DFT results

hexagonal NiCs2P (space group P-6m2, no. 187)
functional: r2SCAN+rVV10
mass density: 4.47 g cm⁻³
decomposition energy ΔEd (compound minus competing phases): 51 meV/atom
atomization energy per atom: 2.85 eV atom⁻¹
electronic density of states at the Fermi level N(EF): 0.40 per eV per atom

cubic TlIrCs2H6 (space group Fm-3m, no. 225)
functional: a calculation of effective masses (r2SCAN on HSE06's structure, without spin-orbit coupling)
splitting between the spin-up and spin-down valence band maxima: 0.00 eV
direction-averaged effective mass of electrons or holes, whichever is heavier (r2SCAN): 16.11 mₑ